Calculated properties

When an ordered monolayer of the phosphonic acid C11H23O3P (R-PO(OH)2 → RPO3H* + ½ H2, R = undec-10-enyl) on clean Ni(111) (3.85 molecules per nm², 1 per cell) is calculated with rev-vdW-DF2, the number of gauche bonds in the tails is 0 per cell, the mean number of bonds to the surface is 2 per molecule and the mean bond length from the molecule's O to the surface's Ni is 1.98 Å.

We ran rev-vdW-DF2 on an ordered monolayer of the amine C12H27N (R-NH2 → RNH2*, R = dodecyl) on bare tetragonal SrTiO3(001), TiO2-ended (4.95 molecules per nm², 3 per cell) and found that its number of gauche bonds in the tails is 0 per cell, its mean number of bonds to the surface is 1 per molecule and its mean bond length from the molecule's N to the surface's Ti is 2.28 Å.